Calculations on RbMgCsF4 [I4mm] with SevenNet-l3i5 (machine-learned potential) yield an E_form of -3.1 eV/atom.
Calculations on HgTe [Pmmn] with DFT-PBEsol yield a lowest zone-center optical phonon frequency (negative if imaginary) of 14.21 cm⁻¹.
Calculations on In3ZnBa2 [Cm] with DFT-PBEsol yield an average volume per atom of 30 Å^3/atom.
With DFT-PBEsol, we obtain for Zn2AuCaSi [I4mm] (uniaxial strain ε = -3.6% along [100]) a N(E) within ~0.2 eV of EF of 0.341 states/eV per atom, an E(ε) − E(0) of 7.179 meV atom⁻¹ and a uniaxial stress (tension positive) of -3.066 GPa.